Computed values

## AlY2Si (P2_1/m)
GGA-PBEsol results
average vacancy-set energy: 2.41 eV

## BeBa2SiO2N2 (C2)
HSE06 hybrid DFT results
calculated VBM–CBM gap: 4.14 eV

## V2O11S2 (R32)
r2SCAN+rVV10 results
ρ_calc: 3.29 g/cc
E_hull (compound itself excluded from the hull): 65 meV/atom
cohesive energy (E_coh): 4.99 eV atom⁻¹

## Hg10Zn6MoO18B (P1)
HSE06 hybrid DFT results
calculated VBM–CBM gap: 1.08 eV

## Al2La3N3 (I4/mmm)
r2SCAN meta-GGA results
bulk elastic modulus: 111 GPa

## La2FeO4 (I4/mmm)
r2SCAN meta-GGA results
cell volume per atom: 14.7 Å3/atom

## ZrHf5N4 (Pmmm), (001) surface plane
r2SCAN meta-GGA results
surface formation energy: 1.74 J/m2

## Zn2Ga4Se5S3 (P21)
r2SCAN+rVV10 results
ΔEf: -0.80 eV atom⁻¹

## kesterite SnBeCu2Se4
a search for surface states (r2SCAN) results
remark: may differ on a face or cut of like energy
calculated total in-gap energy width of surface states: 0.56 eV

## AlMnTa (Cmcm), (131) surface plane
r2SCAN meta-GGA results
surface formation energy: 2.41 J/m2

## Al2SbAs (R3m)
r2SCAN+rVV10 results
cell volume per atom: 25.9 Å3/atom

## CaTe (P6_3/mmc)
r2SCAN+rVV10 results
ρ_calc: 4.31 g/cc
E_hull (compound itself excluded from the hull): 42 meV/atom
cohesive energy (E_coh): 4.24 eV atom⁻¹
experimental value: CaTe (B1, Fm-3m): density 4.33 g/cm³; CaTe (Fm-3m): cohesive energy 662 kJ/mol (heats of formation)